Simulation summary

Compound & System & Theory & Remark & Result \\
\hline
bare tetragonal SrTiO3(001), TiO2-ended & ordered monolayer of the carboxylic acid C5H10O2 (R-COOH → RCOO* + H*, R = butyl, H* on a surface anion) & r2SCAN+rVV10 on rev-vdW-DF2 geometries & this kind of calculation missed its lab check & preferred areal density based on per-molecule energy (3.3 versus 4.95) 3.30 molecules/nm² \\
bare AlN(10-10) & ordered monolayer of the phosphonic acid C6H2F5O3P (R-PO(OH)2 → RPO3H* + H*, R = pentafluorophenyl, H* on a surface anion) & BEEF-vdW on rev-vdW-DF2 geometries & this kind of calculation missed its lab check; at one density or more, protons moved, so the layer isn't quite the equation's product; at one density or more, the molecules pull a cation off the surface, and may etch it & surface coverage that minimizes the energy per molecule (out of 2.59, 3.24 and 4.32) 3.24 molecules/nm² \\
clean rutile TiO$_2$(110) slab & ordered monolayer of the carboxylic acid C7H5F9O2 (R-COOH → RCOO* + H*, R = 1H,1H,2H,2H-perfluorohexyl, H* on a surface anion) & optB88-vdW on rev-vdW-DF2 geometries & this kind of calculation missed its lab check; sensitive to the slab's thickness; at one density or more, protons moved, so the layer isn't quite the equation's product & surface coverage that minimizes the energy per molecule (out of 2.09, 2.61 and 3.49) 2.09 molecules/nm² \\
bare GaN(10-10) & ordered monolayer of the carboxylic acid C13H23F3O2 (R-COOH → RCOO* + H*, R = 12,12,12-trifluorododecyl, H* on a surface anion) & rev-vdW-DF2 & this kind of calculation missed its lab check & surface coverage that minimizes the energy per molecule (out of 2.43, 3.04 and 4.06) 3.04 molecules/nm² \\
bare ZnO(10$\bar{1}$0) in the wurtzite structure & ordered monolayer of the thiol C11H24S (R-SH → RS* + H*, R = undecyl, H* on a surface anion) & optB88-vdW on rev-vdW-DF2 geometries & this kind of calculation missed its lab check & surface coverage that minimizes the energy per molecule (out of 2.98, 3.98 and 4.47) 2.98 molecules/nm² \\
clean Ir(111) & ordered monolayer of the thiol C11H25NS (R-SH → RS* + ½ H2, R = 11-aminoundecyl) & rev-vdW-DF2 & this kind of calculation missed its lab check & surface coverage that minimizes the energy per molecule (out of 3.93, 4.49 and 5.24) 3.93 molecules/nm² \\
($\bar{1}$11) face of bare monoclinic ZrO$_2$ & ordered monolayer of the carboxylic acid C13H10O2 (R-COOH → RCOO* + H*, R = biphenyl-4-yl, H* on a surface anion) & rev-vdW-DF2 & this kind of calculation missed its lab check & preferred areal density based on per-molecule energy (2.25 versus 4.51) 2.25 molecules/nm² \\
unmodified NiAl (110) surface & ordered monolayer of the sulfonic acid C6H6O3S (R-SO3H → RSO3* + ½ H2, R = phenyl) & optB88-vdW on rev-vdW-DF2 geometries & this kind of calculation missed its lab check & preferred areal density based on per-molecule energy (3.46 versus 4.33) 3.46 molecules/nm² \\